Simulation summary

Compound  Theory  Remark  Result
cyclo[CCHCHCH(O)CHCH]* → cyclo[CCCHCH(O)CHCH]* + H* on Mo(110)  optB88-vdW//rev-vdW-DF2  the same calculation in rev-vdW-DF2 missed its lab check  activation barrier relative to the adsorbed reactant 0.42 eV
loss of one O atom from adsorbed RuO3 to the Ru(10-11) surface, leaving RuO2* and O*  RPBE//rev-vdW-DF2  the top lies below the separated reactants or products  activation barrier relative to the adsorbed reactant -0.01 eV; ETS − E(gas-phase reactant) -3.99 eV